Calculated properties

Q: What does r2SCAN+rVV10 with HSE06 band edges give for PdCoO2 (0001) (R-3m) on AlN (11-20) (P6_3mc) (remark: this method failed a lab check: a barrier's change between two metals on one substrate)?
A: The electron injection barrier is 3.65 eV and the hole injection barrier is 2.00 eV.

Task: estimate the r2SCAN result for LaTc2Ge2 in I4/mmm (remark: the crystal is unstable).
Answer: exothermicity of the reaction with Mg(s) 0.80 eV per Mg atom

Q: What does r2SCAN+rVV10 give for a SrS2 (100) (I4/mcm)/BiOI (001) (P4/nmm) stack, coincidence cell 2?
A: The ideal work of separation is 0.301 J m-2, the minimum atom–atom distance between film and substrate is 3.60 Å and the interface dipole potential is 0.165 eV.

Q: What does r2SCAN give for AlB2-type MnB2 in P6/mmm?
A: The formation enthalpy is -0.34 eV atom⁻¹.
As measured, it has a formation enthalpy of -94.14 kJ/mol, or -0.3252 eV/atom (298 K).

Task: estimate the r2SCAN+rVV10 result for a V2AlC (0001) (P6_3/mmc)/W (111) (Im-3m) stack, coincidence cell 2.
Answer: ideal work of separation 4.76 J m-2, minimum atom–atom distance between film and substrate 2.22 Å and work function of V2AlC minus that of W 0.529 eV

Q: What does r2SCAN+rVV10 with HSE06 band edges give for Y3Al5O12 (110) (Ia-3d) on LaLuO3 (001) (Pnma)?
A: The ΔEv (Y3Al5O12 relative to LaLuO3) is -0.823 eV and the ΔEc (Y3Al5O12 relative to LaLuO3) is -1.13 eV.

Q: What does r2SCAN+rVV10 with HSE06 band edges give for Fm-3m NiO(100) on Pnma LaAsTe(001)?
A: The ΔEv (NiO relative to LaAsTe) is -2.21 eV and the ΔEc (NiO relative to LaAsTe) is 1.96 eV.

Task: estimate the r2SCAN+rVV10 with HSE06 band edges result for Pnma Ir3Si4(100) on C2/c Ta2O5(100) (remark: this method failed a lab check: a barrier's change between two metals on one substrate).
Answer: electron injection barrier 0.467 eV and hole injection barrier 4.22 eV

Task: estimate the r2SCAN+rVV10 result for Mo(110) on C-ended W2C(110) (ζ-Fe2N structure).
Answer: ideal work of separation 4.48 J m-2, Wad (capped at 2γ_metal) 4.48 J m-2, contact angle θ 70.8 ° and metal–substrate distance 1.60 Å

Q: What does r2SCAN+rVV10 give for P63/mmc Mg(0001) on Immm Ti3B4(001), fit 2?
A: The ideal work of separation is 1.86 J m-2, the minimum atom–atom distance between film and substrate is 2.84 Å and the work function of Mg minus that of Ti3B4 is -0.0156 eV.

Task: estimate the r2SCAN+rVV10 result for a bilayer with BiTeBr on top of CdPSe3.
Answer: interlayer binding energy 10.6 meV/Å^2, d_int 3.49 Å and interface dipole energy 0.0143 eV

Task: estimate the a dielectric-dependent hybrid + spin-orbit coupling result for the SrHf0.5Ge0.5O3/PbHfO3 interface, (001) orientation, at the in-plane lattice constant of NdScO3 (remark: this method failed a lab check: barrier for electrons).
Answer: ΔEc (PbHfO3 relative to SrHf0.5Ge0.5O3) -2.66 eV

Task: estimate the r2SCAN result for Heusler Co2TaGa.
Answer: modulus of rigidity (G) 107 GPa and Young's modulus of elasticity 276 GPa

Task: estimate the r2SCAN+rVV10 with HSE06 band edges result for ErSb (100) (Fm-3m) on CaCO3 (0001) (R-3c) (remark: this method failed a lab check: a barrier's change between two metals on one substrate; 4f levels left out).
Answer: electron injection barrier 3.30 eV and hole injection barrier 3.83 eV

Task: estimate the r2SCAN+rVV10 with HSE06 band edges result for a bilayer with HfSe2 on top of PtSSe.
Answer: ΔEc (HfSe2 relative to PtSSe) -0.827 eV

Q: What does r2SCAN+rVV10 give for a LuMg (111) (Pm-3m)/Ru (0001) (P6_3/mmc) stack?
A: The ideal work of separation is 3.71 J m-2, the minimum atom–atom distance between film and substrate is 2.63 Å and the work function of LuMg minus that of Ru is -2.07 eV.

Task: estimate the r2SCAN result for a Re3Pb electrode on a-ZrO2 (remark: a learned potential made the glass).
Answer: work function Φ of the detached electrode 4.21 eV and unrelaxed W_sep 0.326 J m-2

Q: What does r2SCAN+rVV10 give for the Ni (111)/single-layer MoSSe (S side down) contact?
A: The unrelaxed work of adhesion is 1.47 J m-2, the interlayer spacing at the contact is 2.03 Å, the work function Φ of the contact is 4.99 eV and the change in E_vac after adding the 2D layer is -0.675 eV.

Task: estimate the HSE06 with r2SCAN's spin-orbit shift result for a bilayer with PtSTe on top of ZrSe2 (remark: unreliable, as it has next to no gap).
Answer: calculated Eg(ZrSe2) 1.08 eV and calculated Eg(PtSTe) 1.23 eV

Q: What does r2SCAN+rVV10 with HSE06 band edges give for Mo (110) on Ta2O5 (100)?
A: The electron injection barrier is 1.03 eV.

Task: estimate the r2SCAN+rVV10 with HSE06 band edges result for BaGeF6 (10-10) (R-3m) on NaF (100) (Fm-3m).
Answer: ΔEv (BaGeF6 relative to NaF) -1.40 eV and ΔEc (BaGeF6 relative to NaF) -1.68 eV

Q: What does r2SCAN+rVV10 give for a Ni (111) (Fm-3m)/Ni3Ge (111) (Pm-3m) stack?
A: The ideal work of separation is 4.48 J m-2, the minimum atom–atom distance between film and substrate is 2.46 Å and the work function of Ni minus that of Ni3Ge is -0.158 eV.

Task: estimate the r2SCAN+rVV10 result for a SrRuO3 (010) (Pnma)/PrSF (001) (P4/nmm) stack.
Answer: minimum atom–atom distance between film and substrate 2.38 Å and interface dipole potential -1.87 eV

Q: What does r2SCAN+rVV10 with HSE06 band edges give for Hf2Ge (211) (I4/mcm) on RbTbS2 (0001) (R-3m) (remark: this method failed a lab check: a barrier's change between two metals on one substrate; 4f levels left out)?
A: The electron injection barrier is 2.85 eV and the hole injection barrier is 0.276 eV.

Q: What does r2SCAN+rVV10 give for P4/mbm Hf3Ge2(111) on F-43m YPtSb(110) (remark: this method failed a lab check: work of separation)?
A: The ideal work of separation is 2.42 J m-2.

Q: What does r2SCAN+rVV10 with HSE06 band edges give for NbP (001) (I4_1md) on In2Ge2O7 (010) (C2/m) (remark: this method failed a lab check: a barrier's change between two metals on one substrate)?
A: The electron injection barrier is 0.0134 eV and the hole injection barrier is 3.86 eV.

Task: estimate the r2SCAN+rVV10 with HSE06 band edges result for P63/mmc Na3Sb(0001) on P63/mmc WS2(0001).
Answer: ΔEv (Na3Sb relative to WS2) 1.08 eV and ΔEc (Na3Sb relative to WS2) 0.466 eV

Q: What does r2SCAN+rVV10 give for Fdd2 Sr3As4(010) on R-3m Ba2NF(0001)?
A: The ideal work of separation is 0.785 J m-2, the minimum atom–atom distance between film and substrate is 2.29 Å and the interface dipole potential is 0.571 eV.

Task: estimate the r2SCAN+rVV10 with HSE06 band edges result for In2Si2O7 (110) (C2/m) on MgBr2 (0001) (P-3m1).
Answer: ΔEv (In2Si2O7 relative to MgBr2) -0.196 eV and ΔEc (In2Si2O7 relative to MgBr2) -0.877 eV

Q: What does r2SCAN+rVV10 with HSE06 band edges give for R-3 CaPdF6(01-12) on Pnna BiNbO4(010)?
A: The ΔEv (CaPdF6 relative to BiNbO4) is -3.08 eV and the ΔEc (CaPdF6 relative to BiNbO4) is -2.78 eV.

Task: estimate the r2SCAN+rVV10 with HSE06 band edges result for RuIn3 (101) (P4_2/mnm) on SnO2 (110) (P4_2/mnm).
Answer: ΔEv (RuIn3 relative to SnO2) 2.76 eV and ΔEc (RuIn3 relative to SnO2) 0.463 eV

Task: estimate the r2SCAN+rVV10 with HSE06 band edges result for LiPd (10-11) (P-6m2) on BAsO4 (100) (I-4) (remark: this method failed a lab check: a barrier's change between two metals on one substrate).
Answer: electron injection barrier 1.31 eV and hole injection barrier 5.44 eV